Simulation summary

According to WC, the BPSe4 (100) surface in #82 (5.6 Å thick film) (remark: doubtful: it includes the strain energy of another functional's geometry) has a surface energy of 0.3 J/m2.
At the DFT (r2SCAN) level, the (100) surface of FrRb4H5 in Immm (4.2 Å film) shows a surface energy of 0.2 J/m2.